First-principles data

## Ca₄Mn₅CuNi₂As₈ (space group Fmm2)
r²SCAN results
cell volume per atom: 18.9 Å3/atom

## Au6Sn2BiSb3 (space group Amm2)
HSE results
cell volume per atom: 23.7 Å3/atom

## YLu₃S₃O₄ (space group Amm2)
GGA-PBEsol results
cell volume per atom: 15.8 Å3/atom

## Ca3MgO4 (space group Cmmm)
r²SCAN results
cell volume per atom: 12.8 Å3/atom